Compound  System  Functional  Remark  Result
amorphous InGaZnO4 of low density (5.53 g/cm³)  H atom (of a hydroxyl; nearest O at 0.983 and 1.97 Å; its O has Ga at 1.92 Å (which has 4 O), Ga at 1.92 Å (4 O)) at interstitial H (charge -1; as a hydroxyl; nearest metals Ga at 2.3 Å, Ga at 2.4 Å, Ga at 3.0 Å, Ga at 3.0 Å and Ga at 3.1 Å)  LAK on r2SCAN geometries  such values missed their lab check, which had only other elements; a learned potential made the glass; metals trap two of the electrons, and in HSE06 such forms are almost never as stable as charge +1; includes a lasting rearrangement of the glass  ²H QCC (C_Q) 0.240 MHz; asymmetry η_Q of the quadrupole coupling tensor 0.11
one added water molecule (whole or as two hydroxyls) in amorphous In-Zn oxide (In:Zn = 5:1)  at a site beside a void where it rests at charge 0 as two hydroxyls, with O bonded to Zn at 2.01 Å, Zn at 2.06 Å, In at 2.16 Å, and O bonded to In at 2.25 Å, In at 2.27 Å, In at 2.28 Å, Fermi level at the conduction band minimum, against water vapour  hybrid DFT (HSE06)  a learned potential made the glass; not checked against measurements, and a related check on crystals missed; without dispersion; one site in one model; includes a lasting rearrangement of the glass  defect formation energy, q = 0 -1.29 eV